First-principles data

r2SCAN+rVV10 predicts that an unsupported ultrathin film of rutile-phase TiO2 (P42/mnm) consisting of 6 cation planes parallel to (101) (2×1 cell, with 2 × (O replaced by 2 F) on each face per 50 Å² cell) (remark: not checked against measurements) has a σ_surf along the 9.17 Å cell vector (tension-positive convention) of -0.32 N/m, a surface stress in the in-plane direction orthogonal to the 9.17 Å edge of the surface cell (positive values tensile) of 0.28 N/m and a shear surface stress abs(f12) (axis 1 along the 9.17 Å lattice vector) of 0.01 N/m.